When the gas-phase dissociative ionization e⁻ + YCl2(OMe) → YCl2 + OCH3⁺ (rearranged) + 2 e⁻ is calculated with CCSD(T)//ωB97X-D3(BJ) (remark: not checked against measurements), the 0 K thermochemical limit for the reaction is 12.30 eV.